DFT (r2SCAN) run on orthorhombic NaHg in No. 63, r2SCAN structure, axes c < a < b finished: mean Fermi velocity vF = 8.82 ×10⁵ m/s
DFT (r2SCAN) run on Ni12P5 in I4/m, r2SCAN structure finished: mean Fermi velocity vF = 3.02 ×10⁵ m/s